Calculations on Al4SnO8 [#12] with HSE06 yield a net spin moment of 0.00 Bohr magnetons per atom. With r2SCAN, we obtain for TmGaO3 [#185] (remark: 4f moments left out) a net spin moment of 0.00 Bohr magnetons per atom.